First-principles data

freestanding (110)-oriented tetragonal Hf₀.₅Zr₀.₅O₂ (P42/nmc) thin film with a thickness of 6 cation layers, indexing cell: 3.6 × 3.6 × 5.2 Å, cation order: alternating Hf/Zr planes, biaxial strain: -1.5%, adsorbates: none by r²SCAN+rVV10 (remark: not checked against measurements; it may have no barrier to the lower form; only metastable) -> diagonal component of the surface stress tensor along the 4.99 Å cell edge (tension positive) 4.72 N/m, diagonal component of the surface stress tensor perpendicular to the 4.99 Å lattice vector (tension taken as positive) 6.26 N/m, unsigned shear surface stress along the cell's 4.99 Å side 0.03 N/m